Mg2Ga2AlVS6Se2 (Cm) by DFT (PBEsol) → theoretical bandgap energy 0.2 eV
ordered Ta2.5Nb1.5N3 (C2/m, no. 12) by TM → theoretical bandgap energy 0.0 eV